{"formula": "Ca4La", "sg": "R-3m", "case": "(11-20) surface, 7.6 Å film", "xc": "r2SCAN", "work function Φ [eV]": 2.79}
{"formula": "SnPd3Mg2", "sg": "P-3m1, trigonal", "case": "(10-10)-oriented surface, 3.9 Å thick layer", "xc": "r2SCAN", "work function Φ [eV]": 3.50}
{"formula": "Co3NbTi2", "sg": "Imma, orthorhombic", "case": "(001)-oriented surface, 17.6 Å thick layer", "xc": "MS-PBEl", "work function Φ [eV]": 4.13}
{"formula": "MnAlSi", "sg": "P4/nmm", "case": "(001) surface, 22.8 Å film", "xc": "PBEsol", "work function Φ [eV]": 4.66}
{"formula": "LaHfAu2Ga2", "sg": "P-6m2", "case": "(11-20) surface, 4.4 Å film", "xc": "HSE12s", "work function Φ [eV]": 4.10}
{"formula": "TiCo2NiSi2", "sg": "Pmn21", "case": "(100) surface, 7.2 Å film", "xc": "HISS", "work function Φ [eV]": 4.80}
{"formula": "ZnCu2Zr", "sg": "Fm-3m, cubic", "case": "(110)-oriented surface, 4.3 Å thick layer", "xc": "HSE12s", "work function Φ [eV]": 3.97}
{"formula": "In3Ir2", "sg": "P-3m1, trigonal", "case": "(0001)-oriented surface, 22.0 Å thick layer", "xc": "HISS", "work function Φ [eV]": 4.34}
{"formula": "Pd8Au3", "case": "(100) film, about 8 Å thick ({510} on the underlying cubic axes)", "xc": "HSE06", "work function Φ [eV]": 5.05}
{"formula": "In6Ni4La", "sg": "I-42m, tetragonal", "case": "(001)-oriented surface, 4.7 Å thick layer", "xc": "HSE06", "work function Φ [eV]": 4.03}
{"formula": "FeCo4Ni4", "sg": "I4/mmm", "case": "(001) surface, 6.9 Å film", "xc": "rev-vdW-DF2", "work function Φ [eV]": 4.98}
{"formula": "CoRh4", "sg": "I4/m, tetragonal", "case": "(110)-oriented surface, 8.3 Å thick layer", "xc": "PBEsol", "work function Φ [eV]": 4.81}
{"formula": "CaMgYZn", "sg": "F-43m", "case": "(110) surface, 10.4 Å film", "xc": "PBEsol", "work function Φ [eV]": 3.49}
{"formula": "Ni5Ir", "sg": "Amm2, orthorhombic", "case": "(010)-oriented surface, 6.4 Å thick layer", "xc": "PBEsol", "work function Φ [eV]": 4.77}
{"formula": "TaNbWMo", "case": "(110) film, about 9 Å thick", "xc": "HSE06", "work function Φ [eV]": 4.75}
{"formula": "ZrHfAs2S2", "sg": "Imm2, orthorhombic", "case": "(100)-oriented surface, 7.1 Å thick layer", "xc": "optB88-vdW", "work function Φ [eV]": 4.43}
{"formula": "Au3Pt", "sg": "P-6m2, hexagonal", "case": "(11-20)-oriented surface, 7.0 Å thick layer", "xc": "HISS", "work function Φ [eV]": 5.11}
{"formula": "Ni2SnSb", "sg": "P-6m2", "case": "(11-20) surface, 5.9 Å film", "xc": "r2SCAN+rVV10", "work function Φ [eV]": 4.61}
{"formula": "Cu7Ag", "sg": "I4/mmm, tetragonal", "case": "(100)-oriented surface, 7.3 Å thick layer", "xc": "HSE06", "work function Φ [eV]": 4.24}
{"formula": "ScRu3Sn2", "sg": "P-3m1", "case": "(10-10) surface, 7.8 Å film", "xc": "HSE06", "work function Φ [eV]": 3.95}
{"formula": "Ti5Si", "sg": "Cmmm, orthorhombic", "case": "(100)-oriented surface, 3.9 Å thick layer", "xc": "HISS", "work function Φ [eV]": 3.67}
{"formula": "BaPdP", "sg": "P-6m2", "case": "(11-20) surface, 6.2 Å film", "xc": "r2SCAN+SOC", "work function Φ [eV]": 2.84}
{"formula": "Cu4Ni4Rh", "sg": "I4/mmm, tetragonal", "case": "(110)-oriented surface, 10.7 Å thick layer", "xc": "WC", "work function Φ [eV]": 4.77}
{"formula": "CaZr5N6", "sg": "C2/m", "case": "(010) surface, 9.7 Å film", "xc": "HSE06", "work function Φ [eV]": 2.56}
{"formula": "Ta5Mo4", "sg": "I4/mmm", "case": "(110) surface, 6.8 Å film", "xc": "PBEsol", "work function Φ [eV]": 4.77}
{"formula": "Al4AuPd", "case": "(101) slab, ~14 Å thick ({111} of the parent cubic lattice), outermost Al replaced by In", "xc": "r2SCAN", "work function Φ [eV]": 3.96}
{"formula": "Pd2YSi2", "case": "(100) slab, thickness t ≈ 8 Å", "xc": "HSE06", "work function Φ [eV]": 4.32}
{"formula": "Ti2W2C3", "sg": "C2/m", "case": "(001) surface, 15.4 Å film", "xc": "HISS", "work function Φ [eV]": 4.00}
{"formula": "Mn3RhTe8", "sg": "R-3m, rhombohedral", "case": "2D form, 2L", "xc": "HSE06", "work function Φ [eV]": 5.11}
{"formula": "TiNbSi4", "sg": "C2/m", "case": "(100) surface, 13.6 Å film", "xc": "r2SCAN+SOC", "work function Φ [eV]": 4.33}
{"formula": "HfZrTi2N4", "sg": "R-3m", "case": "(11-20) surface, 7.8 Å film", "xc": "HSE06", "work function Φ [eV]": 2.76}
{"formula": "Ga2ZrSc2", "case": "(101) slab, thickness t ≈ 12 Å (ordered-cell indices)", "xc": "HISS", "work function Φ [eV]": 3.49}